Calculations on KTbS2 in R-3m with CAM-B3LYP yield a calculated Eg of 5.9 eV.
Calculations on orthorhombic Nb₆TiZr₂ in Fmmm (pressure: 3 GPa) with DFT-r2SCAN yield a calculated Eg of 0.0 eV.